polar orthorhombic (space group No. 29) HfO2 with Si on 6.25% of cation sites and uncompensated V_O on 1.56% of the O sublattice, stress-free, one quasi-random Hf30Si2O63 cell, uniform polarization reversal with oxygen crossing the cation planes, through Pbcm by r2SCAN+rVV10 -> VTS per cation 32.27 Å³, theoretical bandgap energy (at the transition state) 1.77 eV
a-InGaZnO4 (6.9 OH/nm²), C atom (in a molecule with no bond to the surface; bonded to 3 H and N; one of 2 alike) of intact adsorbed SiMe3(NMe2), coverage 0.86 per nm² by HSE06 ΔSCF on r2SCAN+rVV10 geometries (remark: not checked against measurements; one small patch, and a learned potential made the glass; the surface is metastable, as it has a lower form) -> ΔBE(C 1s) vs. C bonded to 3 H and 1 N in Me3SiNMe2(g) -0.58 eV
cubic Y2O3 (Ia-3), interstitial Ru by HSE (remark: a lower state may be missing; this method missed its lab check) -> lowest stable charge state q -2 e
gas-phase reaction Sc(OtBu)3 → Sc(OH)(OtBu)2 + Me2C=CH2 by ωB97M-V//PBE0-D3(BJ) (remark: not checked against measurements) -> molar enthalpy of reaction, Δ_rH_m, at 298 K 67.3 kJ mol⁻¹, ΔG (298 K, 1 bar) 15 kJ mol⁻¹, ΔG (500 K, 1 bar) -23 kJ mol⁻¹, ΔG (700 K, 1 bar) -61 kJ mol⁻¹
(Mg + Ta)-doped rutile TiO2 (16-f.u. cell, Ti sites substituted with 1 Mg and 2 Ta), lowest arrangement found, stress-free, space group Cm, the ideal rutile cell's axes a ≤ b by DFT-LDA (remark: not checked against measurements; the rutile cell can't hold a distortion that may lower it; functionals disagree on how polar it is; the cell is polar, so this may be a frozen ferroelectric's response; undoped rutile TiO2 comes out much too soft; includes local shifts around the defects) -> point-charge polarization with formal ionic charges 1.5 μC cm⁻²
reaction Sc(CH3NC(CH3)NCH2)(Me-amd)2* → Sc(Me-amd)2* + CH3NC(CH3)NCH2* on Al/Sc-terminated Al3Sc(111), Me-amd: N,N'-dimethylacetamidinate by RPBE//rev-vdW-DF2 (remark: this method puts whole depositions too far uphill) -> surface reaction energy ΔE, each adsorbate in its own cell -0.71 eV
clean Si(001)-2×1, strained by −3.0% in its plane, reaction Si2H6(g) → SiH3* + SiH3* (dissociative adsorption; the two halves go to facing atoms of two dimer rows) at whichever two nearby dimer atoms give the lowest path (bare Si and bare Si), 2.22 nm² cell by RPBE//r2SCAN+rVV10 (remark: r2SCAN+rVV10 missed its lab check on barriers; a state with two lone dangling bonds may have a lower, spin-polarized form) -> Ea from the adsorbed state 0.69 eV, transition-state energy relative to the separated reactants 0.81 eV, ΔE‡_rev 1.80 eV, overall activation energy, largest rise from any state to a later one 0.81 eV
an isolated pair of neutral B and Ar atoms, lowest electronic state found, relative to the separate atoms by scalar-relativistic PBE0 (remark: not checked against measurements) -> energy relative to the separated atoms at R = 0.07 Å 11572.3 eV, energy relative to the separated atoms at R = 0.1 Å 6862.8 eV, energy relative to the separated atoms at R = 0.125 Å 4836.9 eV, energy relative to the separated atoms at R = 0.15 Å 3592.7 eV, energy relative to the separated atoms at R = 0.2 Å 2189.2 eV, energy relative to the separated atoms at R = 0.25 Å 1428.0 eV
4H-SiC (P63mc), Si on C's site next to a vacancy of C, 4H polytype, charge -1, spin 1/2, on the quasi-cubic site of C and the quasi-cubic site of C, about C1 symmetry by PBEsol on HSE06 geometries -> total spin population on the C atoms 0.30 electrons, total spin population on the Si atoms 0.69 electrons
gas-phase reaction InMe2(NMe2) → InMe2 + NMe2 by a collision-limit estimate on ωB97M-V//PBE0-D3(BJ) (remark: not checked against measurements) -> common logarithm of an upper bound on the high-pressure-limit rate constant in s⁻¹ at 200 °C -9.4, common logarithm of an upper bound on the high-pressure-limit rate constant in s⁻¹ at 300 °C -4.3, common logarithm of an upper bound on the high-pressure-limit rate constant in s⁻¹ at 400 °C -0.7
clean TiN(100), MoO2Cl2 adsorbed on a full inhibitor layer of 1-hexyne (bound by BuCCH → C6H9* + ½ H2; 5.6 per nm²), 1.78 nm² cell, gas at 10 Pa by transition-state theory on optB88-vdW//r2SCAN+rVV10 (remark: not checked against measurements; with estimated vibrations) -> log₁₀ of the equilibrium fractional surface coverage of the undissociated molecule at 400 °C, reactions excluded -8.8
reaction Ni(cyclo[C(CHCH3)CHCHCHCH])(EtCp)* → Ni(EtCp)* + cyclo[C(CHCH3)CHCHCHCH]* on Al/Ni-terminated NiAl(110) by harmonic transition-state theory on RPBE//rev-vdW-DF2 (remark: no saddle, as the path falls straight to the products) -> log₁₀ of the forward rate constant kf (s⁻¹) at 200 °C 11.7, log₁₀ of the forward rate constant kf (s⁻¹) at 300 °C 12.0, log₁₀ of the forward rate constant kf (s⁻¹) at 400 °C 12.2, log₁₀(k_−1/s⁻¹), reverse step, per site with θ = 1 for each reacting adsorbate, T = 300 °C -0.4